Task: estimate the HSE06 hybrid DFT result for YAcS3 (Pnma).
Answer: computed energy band gap 1.68 eV

Q: What does r2SCAN meta-GGA give for Na2ZrSe3 (C2/m)?
A: The net magnetization is 0.00 μB/atom.